When La4ZrON4 (space group R-3m, no. 166) (no spin) is calculated with r2SCAN meta-GGA, the shear modulus is 77 GPa and the Young's modulus is 197 GPa.
When Gd2W4O15 (space group P21/c) is calculated with r2SCAN meta-GGA, the shear modulus is 28 GPa and the Young's modulus is 71 GPa.
When AgGaTeSe (space group Cc, no. 9) is calculated with r2SCAN+rVV10, the shear modulus is 17 GPa and the Young's modulus is 46 GPa.
We ran r2SCAN+rVV10 on ZnAlAsSe (space group Cc) and found that its shear modulus is 35 GPa and its Young's modulus is 90 GPa.
When Ge3SiTe4 (space group R3m) is calculated with r2SCAN+rVV10, the shear modulus is 30 GPa and the Young's modulus is 71 GPa.
We ran r2SCAN+rVV10 on AgMg2GaSe4 (space group I-42m, no. 121) and found that its shear modulus is 17 GPa and its Young's modulus is 46 GPa.
We ran r2SCAN meta-GGA on CaAl2O4 (space group P21/m) and found that its shear modulus is 100 GPa and its Young's modulus is 251 GPa.
We ran r2SCAN+U on LiAl(CO3)2 (space group R-3) and found that its shear modulus is 59 GPa and its Young's modulus is 144 GPa.
We ran r2SCAN meta-GGA on Rb2PbO3 (space group Cmc21) and found that its shear modulus is 18 GPa and its Young's modulus is 46 GPa.
We ran r2SCAN+rVV10 on K3Hg4F12 (space group Im-3) and found that its shear modulus is 14 GPa and its Young's modulus is 40 GPa.
We ran r2SCAN meta-GGA on Ba5Ta4O15 (space group P-3m1, no. 164) and found that its shear modulus is 67 GPa and its Young's modulus is 171 GPa.
When CrB-type scandium monosilicide is calculated with DFT (PBEsol), the shear modulus is 74 GPa and the Young's modulus is 182 GPa.
When aluminium nitride (space group F-43m, no. 216) is calculated with r2SCAN+rVV10, the shear modulus is 132 GPa and the Young's modulus is 327 GPa. In experiments on AlN (P63mc), the shear modulus is 131 GPa and the Young's modulus is 310 GPa (ceramic, 99.8% purity).
We ran r2SCAN+rVV10 on Zr5Sn3Si (space group P63/mcm) and found that its shear modulus is 82 GPa and its Young's modulus is 201 GPa.
We ran r2SCAN meta-GGA on Ti3O (space group R-3c, no. 167) (no spin) and found that its shear modulus is 66.4 GPa and its Young's modulus is 176 GPa.
When Fe3Co4Al (space group P4/mmm, no. 123) is calculated with r2SCAN meta-GGA, the shear modulus is 122 GPa and the Young's modulus is 305 GPa.